Calculated properties

r2SCAN+rVV10 gives a 5-layer stack of BN in Ab Bc Cb Bc Ca stacking (sites lettered from the bottom, anions in capitals) (remark: not checked against measurements) a conduction band minimum relative to the vacuum above (at M) of -1.119 eV, a share of the conduction band minimum on layer 1 from the bottom of 7 %, a share of the conduction band minimum on layer 2 from the bottom of 26 %, a share of the conduction band minimum on layer 3 from the bottom of 40 %, a share of the conduction band minimum on layer 4 from the bottom of 22 % and a share of the conduction band minimum on layer 5 from the bottom of 6 %.